Within r²SCAN, trigonal Co2CuTe [P-3m1] is found to have a formation energy per atom of 0.01 eV per atom. Within r2SCAN+rVV10, orthorhombic lithium permanganate (112) [Cmcm] is found to have a semilocal ionization energy of 8.34 eV and an electron affinity Eea calculated with a semilocal XC functional of 6.71 eV. tetragonal CsBaIr4As4 [P4/mmm] was studied in r²SCAN, where its ρ equals 9.74 g/cm^3, its ΔE vs. competing phases equals 13 meV per atom, its cohesive energy (E_coh) equals 4.92 eV per atom and its density of states at the Fermi level equals 0.57 per eV per atom. rhombohedral Ba4Ce3HfO12 (10-11) [R-3c] was studied in r²SCAN, where its specific surface energy equals 0.87 J/m².